Calculated properties

TiAsS₄ (P2/m), 2D sheet, 2 layers
functional: rev-vdW-DF2
density of electronic states g(E) within roughly 0.2 eV on either side of the Fermi level: 0.440 states/eV per atom

(100) SrMg₂SnSi surface (I4mm), 6.9 Å film
functional: LDA
density of electronic states g(E) within roughly 0.2 eV on either side of the Fermi level: 0.552 states/eV per atom

(101̄1) Pt₂PdIn₄ surface (R3̄m), 10.8 Å film
functional: LDA
remark: doubtful: the k-mesh, or the interpolation on it, may be too coarse
density of electronic states g(E) within roughly 0.2 eV on either side of the Fermi level: 0.414 states/eV per atom

YZrN2 (R-3m), (11-20) surface, 13.2 Å film
functional: LDA
density of electronic states g(E) within roughly 0.2 eV on either side of the Fermi level: 0.277 states/eV per atom

(112̄0) BaLaNi₂As₂ surface (P3̄m1), 4.1 Å film
functional: vdW-DF-C09
density of electronic states g(E) within roughly 0.2 eV on either side of the Fermi level: 0.992 states/eV per atom

Y₂HfP₃ (I4/mmm)
functional: r2SCAN
density of electronic states g(E) within roughly 0.2 eV on either side of the Fermi level: 0.233 states/eV per atom

(110) Zr₅TiZn₄ surface (P4/mmm), 6.9 Å film
functional: optB88-vdW
density of electronic states g(E) within roughly 0.2 eV on either side of the Fermi level: 1.187 states/eV per atom

(100) YBiSe surface (P4/nmm), 6.3 Å film
functional: TASK
remark: doubtful
density of electronic states g(E) within roughly 0.2 eV on either side of the Fermi level: 0.532 states/eV per atom

Nb2VSi2 (P4/mbm), (101) surface, 12.4 Å film
functional: rev-vdW-DF2
density of electronic states g(E) within roughly 0.2 eV on either side of the Fermi level: 0.698 states/eV per atom

(100) LaRh₂B₂N surface (I4/mmm), 5.8 Å film
functional: r2SCAN
density of electronic states g(E) within roughly 0.2 eV on either side of the Fermi level: 0.306 states/eV per atom

La3Y2Au3, (001) film, about 11 Å thick (on the ordered crystal's own axes)
functional: WC
density of electronic states g(E) within roughly 0.2 eV on either side of the Fermi level: 1.483 states/eV per atom

Ta₃Mo, (001)-oriented slab, about 11 Å thick ({332} on the underlying cubic axes), with W for the outermost Ta
functional: HSE06
density of electronic states g(E) within roughly 0.2 eV on either side of the Fermi level: 0.582 states/eV per atom

Sr3PdCu (P21/m)
functional: PBEsol
density of electronic states g(E) within roughly 0.2 eV on either side of the Fermi level: 0.572 states/eV per atom
isotropic shear modulus μ (Hill approximation): 13.06 GPa
VRH Young's modulus: 33.27 GPa
Voigt-Reuss-Hill Poisson ratio ν_VRH: 0.274
longitudinal wave velocity of the polycrystalline aggregate: 3.044 km/s
transverse elastic wave velocity in the polycrystal: 1.698 km/s

(010) BaCaZn surface (C2/m), 4.4 Å film
functional: PBEsol
density of electronic states g(E) within roughly 0.2 eV on either side of the Fermi level: 1.379 states/eV per atom

(0001) IrRh₃Cu₃ surface (P6₃/m), 4.3 Å film
functional: optB88-vdW
density of electronic states g(E) within roughly 0.2 eV on either side of the Fermi level: 1.377 states/eV per atom

LaZnSi (P6̄m2)
functional: rev-vdW-DF2
density of electronic states g(E) within roughly 0.2 eV on either side of the Fermi level: 0.839 states/eV per atom
mean carrier speed at the Fermi energy: 2.921 10⁵ m/s